r²SCAN on r²SCAN+rVV10 geometries predicts that the adsorbed product of the step InMe3 → InMe2* + Me* on adsorbate-free Rh (111) facet (coverage 1.01 per nm²) (remark: the product may have lower forms) has an electron work function (EWF) with adsorbate of 4.60 eV.